r2SCAN+rVV10 gives a free-standing (001) film of 8 cation layers cut from monoclinic (P21/c) HfO2 (with 2 × (O replaced by 2 F) on each face per 26 Å² cell) (remark: not checked against measurements) a surface stress along the cell's 5.09 Å edge (positive if tensile) of -0.77 N/m, a surface stress perpendicular to the cell's 5.09 Å edge (positive if tensile) of -0.30 N/m and a magnitude of the shear surface stress along the cell's 5.09 Å edge of 1.40 N/m.